Relaxed structures from a DFT study of Ga on Si's site near the interface of Si3N4 on the polar faces of Al0.25Ga0.75N

They can include metastable forms and reference structures, such as a clean host or a free molecule. Learned potentials proposed many of the starting structures, and made any amorphous part.

A periodic cell (Al20Ga56H21N146Si49, charge +1), relaxed in r2SCAN:
292
Lattice="11.4786 0 0 -0.4415 11.4701 0 -0.3003 -0.2072 23.7841" pbc="T T T"
H 7.23 10.355 0.036
N 10.198 1.202 0.49
N 0.012 6.621 0.546
N 9.142 4.409 0.671
N 6.983 1.991 0.783
N 6.081 5.053 0.76
N 2.123 8.904 0.841
N 10.562 9.685 0.815
N 4.324 11.108 0.844
N 1.64 0.423 0.946
N 3.813 2.734 0.867
N 0.723 3.523 0.859
N 3.084 5.812 0.943
N 8.295 7.38 0.922
N 5.234 8.057 0.901
N 7.462 10.435 1.014
Ga 8.732 2.505 1.253
Ga 10.129 7.866 1.336
Al 9.249 10.97 1.317
Al 0.399 1.677 1.371
Ga 5.684 3.207 1.397
Ga 10.919 4.872 1.407
Ga 7.823 5.584 1.449
Al 4.753 6.284 1.447
Ga 1.769 7.057 1.369
Al 0.838 10.192 1.415
Ga 6.552 0.302 1.471
Ga 3.353 0.913 1.472
Ga 2.554 4.108 1.474
Ga 6.979 8.641 1.542
Ga 3.896 9.338 1.506
N 9.229 10.938 3.229
N 0.36 1.752 3.278
N 8.79 2.517 3.253
N 10.956 4.847 3.313
N 10.102 7.846 3.289
N 0.863 10.081 3.32
N 6.535 0.216 3.398
N 3.488 0.961 3.402
N 5.662 3.328 3.353
N 2.57 4.065 3.41
N 7.822 5.551 3.366
N 4.817 6.334 3.363
N 1.732 7.114 3.362
N 6.946 8.617 3.447
N 3.897 9.324 3.425
Ga 1.683 0.445 3.933
Ga 10.097 1.241 3.944
Ga 6.999 2.026 3.944
Al 3.038 5.835 3.928
Ga 10.549 9.651 3.928
Ga 3.904 2.763 3.991
Ga 0.798 3.519 3.968
Ga 9.196 4.289 3.954
Al 6.085 5.062 3.97
Ga -0.036 6.61 3.988
Ga 8.332 7.346 3.973
Al 5.217 8.082 4.013
Al 2.137 8.858 3.994
Ga 7.462 10.435 3.975
Ga 4.346 11.147 4.041
N 3.004 5.843 5.846
N 1.7 0.457 5.895
N 10.104 1.225 5.892
N 6.995 1.961 5.906
N 3.903 2.752 5.929
N 0.78 3.54 5.917
N 9.257 4.298 5.898
N 6.113 5.043 5.852
N -0.024 6.555 5.935
N 8.344 7.358 5.904
N 5.2 8.128 5.888
N 2.171 8.849 5.891
N 10.544 9.65 5.875
N 7.433 10.454 5.92
N 4.377 11.129 5.986
Al 6.558 0.212 6.527
Ga 8.771 2.498 6.512
Ga 5.677 3.261 6.532
Ga 2.574 4.049 6.518
Al 10.988 4.798 6.515
Ga 7.88 5.556 6.491
Ga 4.782 6.317 6.508
Al 1.727 7.093 6.485
Ga 10.12 7.872 6.523
Ga 6.989 8.641 6.495
Al 3.901 9.364 6.516
Ga 0.839 10.141 6.545
Ga 9.222 10.913 6.54
Ga 3.462 0.963 6.559
Ga 0.392 1.734 6.555
N 6.556 0.212 8.428
N 11.004 4.779 8.407
N 7.842 5.548 8.424
N 1.739 7.087 8.371
N 6.967 8.621 8.435
N 3.939 9.324 8.402
N 3.437 0.996 8.518
N 0.435 1.691 8.522
N 8.776 2.497 8.451
N 5.646 3.28 8.489
N 2.622 3.997 8.477
N 4.843 6.307 8.462
N 10.121 7.905 8.462
N 0.863 10.183 8.512
N 9.232 10.907 8.489
Ga 9.213 4.307 9.022
Al 6.125 5.029 9.038
Ga -0.03 6.591 9.004
Ga 8.332 7.353 9.004
Al 5.245 8.083 9.001
Ga 4.328 11.132 9.048
Ga 10.107 1.227 9.1
Ga 7 1.994 9.079
Al 3.913 2.749 9.091
Ga 0.852 3.506 9.121
Ga 3.038 5.804 9.068
Ga 2.17 8.849 9.092
Ga 7.447 10.402 9.072
Al 1.736 0.443 9.159
Ga 10.579 9.683 9.18
N 9.213 4.306 10.946
N 6.153 4.998 10.934
N -0.008 6.621 10.922
N 8.369 7.37 10.913
N 5.248 8.077 10.878
N 10.096 1.283 11.042
N 3.923 2.755 10.992
N 2.99 5.824 11.016
N 7.456 10.405 11.035
N 4.29 11.048 10.987
N 1.712 0.435 11.082
N 7.066 1.98 11.053
N 0.831 3.477 11.125
N 2.208 8.787 11.058
N 10.59 9.739 11.202
Ga 10.984 4.853 11.519
Ga 4.808 6.278 11.521
Ga 7.011 8.588 11.543
Ga 6.489 0.165 11.564
Al 0.377 1.682 11.645
Al 8.818 2.568 11.564
Ga 5.693 3.226 11.592
Ga 7.885 5.614 11.577
Al 1.678 7.047 11.617
Ga 10.124 7.886 11.584
Al 3.967 9.261 11.55
Ga 3.496 0.955 11.705
Ga 2.614 4.041 11.743
Ga 9.165 11.012 11.734
Ga 0.981 10.097 11.857
H 0.271 1.445 13.225
H 3.695 1.117 13.275
N 6.136 0.052 13.403
N 9.016 2.927 13.368
N 5.021 6.119 13.424
N 7.022 8.275 13.431
N 10.819 5.187 13.456
N 8.101 5.757 13.503
N 1.409 7.097 13.483
N 10.025 7.797 13.477
N 4.136 8.709 13.463
N 2.946 4.242 13.64
N 5.595 3.161 13.732
N 9.083 -0.009 13.774
N 1.663 9.759 13.819
H 6.562 3.449 13.934
H 0.001 4.505 13.859
Si 9.18 4.547 13.927
H 4.288 9.649 13.864
Si 8.431 7.412 13.998
Si 5.531 7.629 14.036
Si -0.189 6.824 14.11
Si 4.556 4.653 14.152
Si 2.488 8.241 14.181
H 0.428 2.564 14.267
H 9.366 10.945 14.324
Si 5.698 1.394 14.437
Si 7.015 11.212 14.434
Si 8.914 1.709 14.55
N 0.538 3.308 14.97
N 7.331 1.41 15.123
Si 2.128 3.869 15.103
Si 1.006 10.492 15.155
N 1.628 0.713 15.427
N 10.749 10.587 15.53
N 9.214 4.265 15.592
N 3.099 7.607 15.694
N 8.513 7.892 15.696
N 4.737 0.571 15.752
N 10.143 1.766 15.787
N 3.311 2.813 15.797
N 5.77 7.711 15.753
N 6.679 10.242 15.764
N 4.591 4.961 15.864
N -0.387 6.794 15.876
Si 10.63 3.403 16.022
Si -0.032 0.737 16.122
Si 3.097 1.205 16.164
H 9.045 5.048 16.21
N 1.833 5.202 16.193
Si 7.102 8.647 16.268
Si 3.28 6.028 16.386
Si 4.435 8.037 16.736
N 1.321 9.77 16.728
Si 5.355 10.948 16.704
Si 9.811 7.587 16.76
H 6.301 2.229 16.942
Si 4.403 3.562 16.898
Si 0.443 5.736 17.029
Si -0.294 10.111 17.148
N 4.35 9.648 17.24
N 11.051 4.191 17.461
N 5.573 2.497 17.609
H 6.773 6.08 17.654
N 2.651 1.31 17.836
N 10.295 8.905 17.836
N -0.046 0.266 17.876
N 9.367 6.427 17.942
N 3.956 6.705 17.875
Ga 2.627 9.488 17.936
N 6.836 0.197 18.024
N 7.145 8.851 17.976
H 1.882 0.692 18.087
N 3.385 4.071 18.179
H 8.763 2.062 18.429
N 0.581 6.753 18.478
Si 7.873 6.002 18.629
Si 7.411 10.44 18.682
Si 2.628 2.699 18.849
N 9.64 2.188 18.93
Si 9.992 3.88 18.867
Si 5.866 1.315 18.994
N 8.279 4.41 19.141
Si 3.905 5.433 19.128
Si 10.529 6.512 19.235
Si 10.416 0.709 19.268
N 9.019 10.714 19.305
Si 6.519 8.229 19.52
Si 10.106 9.292 19.533
N 2.098 8.802 19.584
N 4.913 -0.03 19.815
N 1.204 2.944 19.82
N 5.356 4.756 19.933
N 10.842 4.951 19.918
Si 1.595 7.179 19.895
N 4.922 8.435 19.965
N 3.728 2.307 20.076
N 2.427 5.667 20.098
N 7.41 6.886 20.073
Si 7.05 4.008 20.244
N 9.848 7.762 20.189
N 6.865 9.813 20.18
N 6.392 2.4 20.271
N 2.097 0.273 20.456
Si 1.007 4.571 20.462
N -0.12 9.872 20.631
Si 3.717 0.745 20.715
Si 4.896 3.274 20.704
Si 4.661 9.898 20.739
Si 1.631 10.036 20.713
N 10.957 0.937 21.02
Si 1.093 1.574 20.959
H -0.5 10.733 21.053
Si 8.629 7.36 21.323
H 0.143 8.179 21.405
N 0.661 7.3 21.461
N 3.117 9.946 21.731
Si 7.267 10.131 21.82
N 7.298 4.321 21.99
N 8.366 0.297 22.057
N 0.69 4.794 22.178
N 9.483 6.017 22.216
N 8.163 8.734 22.206
N 4.499 3.657 22.318
H 5.44 6.156 22.342
N 5.545 10.268 22.251
H 7.558 0.842 22.385
N 4.072 0.992 22.376
Si 9.788 1.26 22.405
N 1.638 2.301 22.427
N 10.063 3.025 22.39
Si -0.226 6.209 22.524
Si 8.903 4.39 22.678
Si 5.743 4.783 22.794
Si 3.389 2.444 22.938
Si 0.324 3.335 22.926
Si 4.071 10.907 22.908
H 1.914 8.68 23.605
H 10.223 9.455 23.575
H 7.938 7.325 23.695
H 4.955 7.899 23.664

A periodic cell (Al20Ga56H21N146Si49, charge -1), relaxed in r2SCAN:
292
Lattice="11.4786 0 0 -0.4415 11.4701 0 -0.3003 -0.2072 23.7841" pbc="T T T"
H 7.227 10.361 0.03
N 10.196 1.209 0.497
N 0.011 6.62 0.549
N 9.141 4.412 0.674
N 6.983 1.995 0.799
N 6.077 5.055 0.754
N 2.119 8.904 0.838
N 10.559 9.686 0.813
N 4.316 11.105 0.833
N 3.813 2.731 0.859
N 0.724 3.525 0.857
N 3.085 5.812 0.949
N 8.291 7.385 0.916
N 5.231 8.057 0.897
N 1.635 0.423 0.96
N 7.46 10.44 1.011
Ga 8.739 2.504 1.236
Ga 10.126 7.865 1.321
Al 9.244 10.976 1.301
Ga 6.538 0.297 1.446
Ga 3.357 0.906 1.449
Al 0.397 1.68 1.363
Ga 5.678 3.211 1.381
Ga 10.919 4.875 1.396
Ga 7.819 5.587 1.433
Al 4.751 6.284 1.434
Ga 1.77 7.054 1.354
Al 0.835 10.192 1.405
Ga 2.556 4.106 1.457
Ga 6.976 8.648 1.525
Ga 3.894 9.343 1.493
N 9.228 10.939 3.225
N 0.356 1.756 3.278
N 8.79 2.519 3.253
N 5.659 3.331 3.349
N 10.955 4.848 3.31
N 10.099 7.847 3.284
N 0.86 10.077 3.318
N 6.532 0.215 3.389
N 3.489 0.961 3.395
N 2.568 4.062 3.405
N 7.82 5.553 3.36
N 4.821 6.336 3.36
N 1.729 7.116 3.361
N 6.944 8.619 3.44
N 3.895 9.323 3.42
Ga 1.683 0.446 3.913
Ga 10.094 1.243 3.935
Ga 6.997 2.026 3.925
Ga 9.195 4.29 3.943
Al 3.038 5.835 3.907
Ga 10.546 9.651 3.918
Ga 3.902 2.762 3.979
Ga 0.798 3.521 3.959
Al 6.084 5.063 3.96
Ga -0.037 6.612 3.978
Ga 8.329 7.347 3.96
Al 5.216 8.083 4.002
Al 2.135 8.857 3.985
Ga 7.459 10.437 3.96
Ga 4.345 11.148 4.029
N 6.113 5.043 5.846
N 3.004 5.843 5.836
N 1.699 0.457 5.886
N 10.102 1.225 5.889
N 6.994 1.961 5.897
N 3.902 2.752 5.923
N 0.779 3.541 5.913
N 9.256 4.299 5.893
N -0.026 6.555 5.931
N 8.342 7.358 5.898
N 5.2 8.128 5.882
N 2.17 8.85 5.887
N 10.542 9.65 5.87
N 7.432 10.454 5.913
N 4.377 11.128 5.98
Al 6.558 0.213 6.519
Ga 3.461 0.963 6.55
Ga 0.392 1.734 6.548
Ga 8.769 2.499 6.505
Ga 5.676 3.26 6.524
Ga 2.574 4.049 6.51
Al 10.987 4.798 6.509
Ga 7.88 5.557 6.485
Ga 4.78 6.317 6.5
Al 1.727 7.092 6.476
Ga 10.119 7.872 6.518
Ga 6.988 8.643 6.489
Al 3.901 9.364 6.509
Ga 0.838 10.141 6.537
Ga 9.22 10.912 6.535
N 6.557 0.212 8.422
N 8.775 2.497 8.446
N 11.003 4.779 8.402
N 7.841 5.548 8.419
N 1.739 7.086 8.364
N 6.967 8.621 8.429
N 3.939 9.324 8.396
N 3.437 0.994 8.51
N 0.434 1.69 8.515
N 5.646 3.28 8.481
N 2.622 3.996 8.47
N 4.843 6.306 8.455
N 10.12 7.905 8.457
N 0.861 10.181 8.505
N 9.23 10.905 8.485
Ga 9.213 4.307 9.023
Al 6.125 5.028 9.04
Ga -0.03 6.59 9.003
Ga 8.332 7.352 9.005
Al 5.245 8.082 8.999
Ga 4.329 11.132 9.048
Ga 10.105 1.226 9.098
Ga 6.999 1.994 9.08
Al 3.913 2.748 9.089
Ga 0.852 3.506 9.12
Ga 3.038 5.804 9.068
Ga 2.17 8.849 9.091
Ga 7.446 10.401 9.076
Al 1.735 0.44 9.154
Ga 10.579 9.683 9.185
N 9.212 4.306 10.944
N 6.153 4.996 10.932
N -0.009 6.62 10.917
N 8.368 7.368 10.91
N 5.248 8.076 10.872
N 10.093 1.28 11.037
N 7.066 1.981 11.05
N 3.925 2.752 10.985
N 2.989 5.825 11.009
N 7.456 10.404 11.037
N 4.293 11.047 10.984
N 1.709 0.43 11.069
N 0.83 3.474 11.119
N 2.21 8.788 11.052
N 10.591 9.738 11.202
Ga 10.985 4.853 11.527
Ga 4.807 6.279 11.532
Ga 6.49 0.167 11.577
Al 0.377 1.677 11.64
Al 8.819 2.568 11.567
Ga 5.691 3.224 11.607
Ga 7.883 5.615 11.591
Al 1.677 7.047 11.62
Ga 10.122 7.884 11.596
Ga 7.01 8.584 11.553
Al 3.97 9.26 11.555
Ga 3.491 0.954 11.704
Ga 9.164 11.01 11.75
Ga 2.615 4.04 11.755
Ga 0.986 10.096 11.876
H 0.273 1.426 13.214
H 3.653 1.097 13.267
N 6.144 0.063 13.413
N 9.026 2.925 13.366
N 5.023 6.122 13.422
N 7.022 8.269 13.432
N 10.824 5.187 13.457
N 8.107 5.755 13.509
N 1.4 7.11 13.473
N 10.022 7.799 13.482
N 4.14 8.716 13.455
N 2.947 4.236 13.627
N 5.601 3.159 13.726
N 9.091 -0.016 13.776
N 1.669 9.772 13.809
H 6.564 3.454 13.933
H 0.007 4.506 13.869
Si 9.187 4.547 13.934
H 4.289 9.652 13.867
Si 8.43 7.415 14.019
Si -0.189 6.829 14.121
Si 5.53 7.629 14.052
Si 4.546 4.656 14.15
Si 2.487 8.245 14.178
H 0.436 2.552 14.274
H 9.378 10.944 14.333
Si 5.712 1.398 14.468
Si 7.022 11.207 14.45
Si 8.928 1.708 14.555
N 0.546 3.308 14.96
N 7.349 1.412 15.128
Si 2.144 3.856 15.096
Si 1.022 10.499 15.16
N 1.64 0.72 15.425
N 10.766 10.584 15.529
N 9.222 4.255 15.593
N 3.107 7.603 15.666
N 8.511 7.899 15.712
N 4.749 0.569 15.763
N 10.161 1.76 15.778
N 3.332 2.812 15.797
N 5.768 7.718 15.763
N 6.684 10.236 15.771
N 4.594 4.963 15.854
N -0.389 6.793 15.877
Si 10.644 3.397 16.025
Si -0.016 0.731 16.135
Si 3.104 1.214 16.18
H 9.049 5.031 16.221
N 1.83 5.197 16.174
Si 7.098 8.646 16.315
Si 3.277 6.024 16.368
Si 4.423 8.035 16.748
N 1.345 9.771 16.721
Si 5.37 10.945 16.732
Si 9.816 7.597 16.778
Si 4.408 3.57 16.908
H 6.318 2.244 16.961
Si 0.452 5.731 17.031
N 4.348 9.647 17.247
Si -0.273 10.106 17.155
N 11.055 4.186 17.461
N 5.584 2.509 17.619
H 6.769 6.089 17.678
N 2.647 1.325 17.839
N 3.926 6.701 17.843
N 10.308 8.912 17.849
N -0.035 0.266 17.871
N 9.365 6.427 17.942
N 6.857 0.199 18.029
N 7.119 8.841 18.017
Ga 2.634 9.509 17.975
H 1.889 0.702 18.107
N 3.402 4.089 18.197
H 8.742 2.059 18.459
N 0.585 6.735 18.467
Si 7.868 6.036 18.656
Si 7.404 10.42 18.748
N 9.642 2.185 18.92
Si 2.651 2.707 18.86
Si 9.987 3.881 18.871
Si 5.867 1.297 19.003
N 8.278 4.426 19.146
Si 3.914 5.484 19.148
Si 10.536 6.508 19.23
Si 10.409 0.69 19.259
N 9.024 10.71 19.345
Si 6.394 8.225 19.591
N 1.979 8.837 19.561
Si 10.111 9.308 19.566
N 4.918 -0.056 19.803
N 1.225 2.959 19.826
N 5.361 4.749 19.943
N 10.838 4.946 19.923
Si 1.594 7.204 19.89
N 4.796 8.22 20.045
N 3.743 2.275 20.081
N 2.423 5.686 20.102
N 7.411 6.913 20.094
Si 7.045 4.012 20.239
N 9.865 7.757 20.184
N 6.719 9.868 20.194
N 6.406 2.394 20.276
N 2.086 0.276 20.449
Si 1.012 4.586 20.453
Si 3.722 0.691 20.715
Si 4.903 3.257 20.696
Si 4.8 9.8 20.683
N -0.143 9.873 20.719
Si 1.62 10.039 20.737
Si 1.099 1.579 20.949
N 10.957 0.966 21.013
H -0.53 10.718 21.149
Si 8.63 7.387 21.314
H 0.144 8.183 21.419
N 0.662 7.302 21.471
N 3.109 9.953 21.716
Si 7.273 10.127 21.789
N 7.3 4.32 21.995
N 8.374 0.305 22.05
N 0.694 4.796 22.179
N 9.484 6.026 22.225
N 8.186 8.752 22.211
H 7.555 0.85 22.345
N 4.503 3.647 22.315
H 5.431 6.158 22.337
N 5.556 10.232 22.297
N 4.082 0.976 22.377
Si 9.789 1.271 22.375
N 1.639 2.297 22.43
N 10.062 3.035 22.4
Si -0.228 6.21 22.512
Si 8.905 4.404 22.67
Si 5.74 4.785 22.776
Si 3.396 2.427 22.921
Si 0.328 3.337 22.917
Si 4.073 10.868 22.872
H 1.915 8.688 23.601
H 10.206 9.452 23.571
H 7.942 7.352 23.688
H 4.953 7.912 23.659

A periodic cell (Al20Ga56H21N146Si49, charge +1), relaxed in HSE06:
292
Lattice="11.4786 0 0 -0.4415 11.4701 0 -0.3003 -0.2072 23.7841" pbc="T T T"
H 7.266 10.339 0.048
N 10.196 1.194 0.479
N 0.025 6.605 0.529
N 9.157 4.404 0.691
N 6.994 1.977 0.793
N 3.845 2.695 0.818
N 0.74 3.51 0.846
N 6.055 5.016 0.752
N 10.558 9.674 0.832
N 3.089 5.798 0.945
N 8.289 7.368 0.921
N 5.228 8.045 0.94
N 2.116 8.894 0.884
N 4.31 11.11 0.869
N 1.636 0.408 0.961
N 7.46 10.424 1.031
Ga 8.739 2.497 1.26
Ga 10.126 7.849 1.33
Al 9.247 10.961 1.326
Al 0.399 1.667 1.367
Ga 5.69 3.181 1.41
Ga 2.577 4.087 1.447
Ga 10.941 4.864 1.404
Ga 7.811 5.574 1.437
Ga 1.777 7.044 1.371
Al 0.833 10.181 1.44
Ga 6.546 0.289 1.474
Ga 3.344 0.902 1.49
Al 4.742 6.27 1.46
Ga 3.885 9.326 1.539
Ga 6.977 8.629 1.558
N 9.218 10.936 3.239
N 0.347 1.753 3.276
N 8.782 2.516 3.258
N 10.952 4.843 3.31
N 10.091 7.838 3.29
N 0.849 10.078 3.344
N 6.525 0.214 3.404
N 3.479 0.963 3.414
N 5.654 3.32 3.359
N 2.568 4.051 3.393
N 7.809 5.545 3.359
N 4.813 6.328 3.376
N 1.722 7.108 3.37
N 6.938 8.615 3.462
N 3.889 9.324 3.453
Ga 1.67 0.446 3.933
Ga 10.087 1.241 3.944
Al 3.028 5.827 3.92
Ga 10.533 9.643 3.931
Ga 6.993 2.021 3.95
Ga 3.895 2.764 4
Ga 0.794 3.521 3.96
Ga 9.189 4.289 3.951
Al 6.076 5.057 3.977
Ga -0.045 6.606 3.989
Ga 8.319 7.339 3.974
Al 5.208 8.076 4.025
Al 2.126 8.85 4.003
Ga 7.448 10.433 3.982
Ga 4.338 11.148 4.051
N 2.987 5.842 5.844
N 1.681 0.466 5.896
N 10.082 1.231 5.893
N 6.978 1.966 5.914
N 3.886 2.76 5.935
N 0.763 3.55 5.912
N 9.238 4.303 5.899
N 6.096 5.045 5.861
N -0.048 6.559 5.936
N 8.321 7.358 5.908
N 5.184 8.128 5.9
N 2.151 8.852 5.9
N 10.518 9.651 5.88
N 7.411 10.457 5.928
N 4.36 11.136 5.993
Al 6.54 0.217 6.536
Ga 0.37 1.746 6.546
Ga 8.753 2.505 6.516
Ga 5.658 3.265 6.539
Ga 2.555 4.055 6.519
Al 10.968 4.804 6.517
Ga 7.862 5.561 6.498
Ga 4.761 6.32 6.511
Al 1.705 7.091 6.478
Ga 10.095 7.872 6.524
Ga 6.969 8.644 6.503
Al 3.885 9.368 6.514
Ga 0.814 10.148 6.533
Ga 9.198 10.92 6.54
Ga 3.444 0.971 6.556
N 6.53 0.224 8.441
N 10.973 4.792 8.415
N 7.814 5.558 8.435
N 1.703 7.09 8.365
N 6.938 8.631 8.446
N 3.914 9.339 8.403
N 3.417 1.011 8.512
N 0.4 1.715 8.509
N 8.748 2.51 8.457
N 5.623 3.291 8.496
N 2.597 4.011 8.479
N 4.813 6.32 8.47
N 10.08 7.91 8.465
N 0.826 10.198 8.499
N 9.195 10.922 8.489
Ga 9.184 4.317 9.031
Al 6.095 5.042 9.047
Ga -0.065 6.606 9.008
Ga 8.294 7.361 9.023
Al 5.214 8.097 9.008
Al 1.704 0.47 9.123
Ga 10.08 1.242 9.095
Ga 6.975 2.007 9.089
Al 3.886 2.765 9.094
Ga 0.827 3.523 9.12
Ga 3.006 5.82 9.07
Ga 2.138 8.859 9.056
Ga 7.414 10.411 9.081
Ga 4.301 11.146 9.05
Ga 10.538 9.69 9.158
N 6.113 5.017 10.945
N -0.061 6.648 10.932
N 8.311 7.382 10.939
N 5.2 8.103 10.893
N 1.676 0.482 11.026
N 10.068 1.298 11.04
N 3.895 2.778 10.996
N 9.178 4.32 10.961
N 2.944 5.855 11.018
N 2.154 8.811 11.009
N 4.261 11.066 10.997
N 7.037 1.996 11.068
N 0.805 3.509 11.126
N 7.419 10.414 11.052
N 10.532 9.748 11.171
Ga 10.951 4.874 11.52
Ga 4.764 6.3 11.522
Al 3.896 9.281 11.526
Ga 6.461 0.18 11.581
Al 0.353 1.714 11.625
Al 8.795 2.579 11.574
Ga 5.661 3.245 11.6
Ga 7.844 5.62 11.599
Al 1.631 7.085 11.608
Ga 10.062 7.908 11.607
Ga 6.958 8.602 11.575
Ga 3.454 0.975 11.689
Ga 0.912 10.153 11.73
Ga 9.133 11.026 11.714
Ga 2.594 4.071 11.755
H 0.29 1.464 13.212
H 3.646 1.122 13.264
N 6.165 0.095 13.435
N 9.043 2.923 13.381
N 4.986 6.167 13.42
N 10.792 5.222 13.457
N 8.056 5.736 13.532
N 1.326 7.211 13.479
N 9.916 7.825 13.511
N 6.926 8.293 13.482
N 3.995 8.736 13.474
N 2.954 4.311 13.637
N 1.558 9.948 13.592
N 9.092 -0.011 13.807
N 5.606 3.203 13.756
H 6.569 3.516 13.926
H -0.007 4.564 13.865
Si 9.174 4.551 13.939
H 4.192 9.667 13.869
Si 8.326 7.399 14.042
Si 5.399 7.681 14.038
Si -0.264 6.872 14.1
Si 2.283 8.466 14.117
Si 4.536 4.731 14.174
H 0.519 2.626 14.281
H 9.37 10.919 14.32
Si 5.753 1.446 14.45
Si 7.024 11.215 14.485
Si 8.969 1.706 14.567
N 0.599 3.384 14.97
Si 1.01 10.619 14.984
Si 2.188 3.956 15.104
N 7.381 1.423 15.162
N 1.625 0.766 15.457
N 10.841 10.546 15.545
N 9.25 4.238 15.601
N 3.37 2.802 15.728
N 4.795 0.643 15.773
N 10.219 1.759 15.809
N 5.42 7.838 15.75
N 8.341 7.828 15.767
N 6.68 10.273 15.843
N 4.657 4.973 15.899
N -0.419 6.83 15.854
N 2.45 8.493 15.888
Si 10.7 3.419 16.014
Si 3.14 1.208 16.117
Si -0.01 0.676 16.191
H 9.084 5.011 16.232
N 1.943 5.321 16.227
Si 6.894 8.615 16.327
N 1.629 9.647 16.399
H 6.65 2.382 16.699
Si 4.598 3.485 16.731
Si 9.759 7.599 16.746
Si 4.04 8.208 16.731
Si 5.373 11.02 16.76
Si 0.485 5.812 16.999
Si 3.414 5.465 17.055
Si -0.059 9.95 17.079
N 4.359 9.761 17.303
N 5.952 2.716 17.376
N -0.359 4.235 17.436
H 6.848 6.047 17.649
N 2.757 1.158 17.825
N 10.386 8.888 17.801
N 0.138 0.141 17.884
H 1.804 0.772 17.944
N 9.437 6.429 17.934
N 3.873 6.85 17.921
N 3.573 4.014 18.041
N 6.993 8.84 18.037
H 9.143 2.056 18.052
N 6.717 0.274 18.173
N 0.624 6.778 18.455
Ga 3.029 10.145 18.488
Si 7.959 6.026 18.619
Si 6.073 1.769 18.806
N 9.814 2.17 18.811
Si 2.875 2.64 18.759
Si 7.314 10.432 18.816
Si 10.113 3.893 18.87
Si 10.481 0.648 19.241
N 8.433 4.483 19.219
Si 10.596 6.5 19.242
N 8.997 10.721 19.266
Si 10.1 9.314 19.5
Si 4.214 6.278 19.648
Si 6.464 8.181 19.608
N 2.018 8.929 19.57
N 4.271 2.035 19.682
Si 1.573 7.293 19.84
N 1.611 2.985 19.89
N 11.026 4.924 19.902
N 4.163 10.756 19.902
N 5.406 4.913 19.991
N 2.555 5.868 20.148
N 7.46 6.854 20.073
N 6.579 2.62 20.201
N 9.864 7.767 20.153
N 4.851 7.852 20.21
N 6.728 9.742 20.231
Si 7.16 4.24 20.321
N 2.17 0.274 20.491
Si 1.222 4.639 20.474
Si 3.862 0.584 20.618
Si 5.003 3.335 20.587
N -0.177 9.906 20.68
Si 1.574 10.023 20.835
N 10.999 1.007 20.965
Si 1.176 1.578 20.952
Si 4.442 9.409 20.969
H -0.582 10.727 21.128
Si 8.671 7.351 21.322
N 0.635 7.308 21.414
H 0.064 8.153 21.384
Si 7.212 10.021 21.822
N 2.93 9.688 22.005
N 8.356 0.22 22.068
N 7.317 4.41 22.063
N 4.49 3.571 22.195
N 0.789 4.784 22.177
N 9.544 5.99 22.187
N 8.145 8.661 22.239
N 4.156 0.897 22.279
N 5.438 10.005 22.331
H 7.573 0.772 22.438
Si 9.785 1.246 22.394
N 1.672 2.258 22.445
N 10.08 3.023 22.396
H 5.318 6.106 22.375
Si -0.179 6.186 22.5
Si 8.941 4.402 22.714
Si 5.707 4.749 22.792
Si 3.431 2.345 22.895
Si 0.362 3.324 22.912
Si 4.006 10.787 22.939
H 10.226 9.452 23.594
H 7.932 7.364 23.698
H 4.951 7.913 23.707
H 1.944 8.722 23.651
